Computed values

We ran r²SCAN on NbRhIrZn (I-4m2) and found that its C<sub>11</sub> is 308 GPa, its C<sub>12</sub> is 198 GPa, its C<sub>13</sub> is 212 GPa, its C<sub>33</sub> is 337 GPa, its C<sub>44</sub> is 119 GPa and its C<sub>66</sub> is 156 GPa.
We ran r²SCAN on tetragonal CuMg<sub>14</sub>AlO<sub>16</sub> (No. 123) and found that its C<sub>11</sub> is 287 GPa, its C<sub>12</sub> is 101 GPa, its C<sub>13</sub> is 106 GPa, its C<sub>33</sub> is 304 GPa, its C<sub>44</sub> is 145 GPa and its C<sub>66</sub> is 138 GPa.
We ran r²SCAN on monoclinic Au<sub>3</sub>Zn<sub>2</sub>Al<sub>2</sub> (No. 12) and found that its C<sub>46</sub> is -11.8 GPa.
We ran r2SCAN+rVV10 on monoclinic HfTeS<sub>4</sub> (No. 10) and found that its C<sub>46</sub> is -4.7 GPa.
We ran r²SCAN on orthorhombic ZrZnInGa (No. 47) and found that its C<sub>11</sub> is 186 GPa, its C<sub>12</sub> is 59.9 GPa, its C<sub>13</sub> is 56.8 GPa, its C<sub>22</sub> is 193 GPa, its C<sub>23</sub> is 63.7 GPa and its C<sub>33</sub> is 176 GPa.
We ran r2SCAN+rVV10 on Sn4AsTe2S (P2/m) and found that its C<sub>44</sub> is 42.0 GPa, its C<sub>55</sub> is 38.1 GPa, its C<sub>66</sub> is 27.3 GPa, its C<sub>15</sub> is -14.2 GPa, its C<sub>25</sub> is 16.1 GPa and its C<sub>35</sub> is -0.5 GPa.
When tetragonal Ni<sub>5</sub>SiB (No. 123) is calculated with r²SCAN, the C<sub>11</sub> is 332 GPa, the C<sub>12</sub> is 218 GPa, the C<sub>13</sub> is 174 GPa, the C<sub>33</sub> is 394 GPa, the C<sub>44</sub> is 90.0 GPa and the C<sub>66</sub> is 176 GPa.
We ran r²SCAN on Ti3AlN (Cmcm) and found that its C<sub>11</sub> is 323 GPa, its C<sub>12</sub> is 88.5 GPa, its C<sub>13</sub> is 102 GPa, its C<sub>22</sub> is 237 GPa, its C<sub>23</sub> is 91.3 GPa and its C<sub>33</sub> is 298 GPa.
When La3Ga4Cl (I4/mcm) is calculated with r²SCAN, the C<sub>11</sub> is 153 GPa, the C<sub>12</sub> is 27.4 GPa, the C<sub>13</sub> is 23.2 GPa, the C<sub>33</sub> is 161 GPa, the C<sub>44</sub> is 41.9 GPa and the C<sub>66</sub> is 45.3 GPa.
When orthorhombic Sc<sub>6</sub>Ni<sub>5</sub>Ir (No. 65) is calculated with r²SCAN, the C<sub>44</sub> is 56.1 GPa, the C<sub>55</sub> is 56.2 GPa and the C<sub>66</sub> is 43.4 GPa.
When monoclinic WO<sub>3</sub> (No. 14) is calculated with r²SCAN, the C<sub>46</sub> is -0.3 GPa.
We ran r²SCAN on orthorhombic ZrMnGe (No. 62) and found that its C<sub>11</sub> is 232 GPa, its C<sub>12</sub> is 90.7 GPa, its C<sub>13</sub> is 47.4 GPa, its C<sub>22</sub> is 211 GPa, its C<sub>23</sub> is 77.3 GPa and its C<sub>33</sub> is 216 GPa.
We ran r2SCAN+rVV10 on Sr3GeS4 (Pmm2) and found that its C<sub>44</sub> is 17.6 GPa, its C<sub>55</sub> is 49.1 GPa and its C<sub>66</sub> is 22.8 GPa.
When tetragonal Sr<sub>2</sub>CaPN (No. 123) is calculated with r²SCAN, the C<sub>11</sub> is 134 GPa, the C<sub>12</sub> is 14.9 GPa, the C<sub>13</sub> is 21.1 GPa, the C<sub>33</sub> is 140 GPa, the C<sub>44</sub> is 43.8 GPa and the C<sub>66</sub> is 34.9 GPa.
When monoclinic La<sub>3</sub>Zn<sub>4</sub>Ge<sub>2</sub> (No. 12) is calculated with r²SCAN, the C<sub>46</sub> is -1.4 GPa.
When Sr2NiRhO6 (P21/c) is calculated with r2SCAN+U, the C<sub>11</sub> is 222 GPa, the C<sub>12</sub> is 98.8 GPa, the C<sub>13</sub> is 128 GPa, the C<sub>22</sub> is 227 GPa, the C<sub>23</sub> is 99.6 GPa and the C<sub>33</sub> is 219 GPa.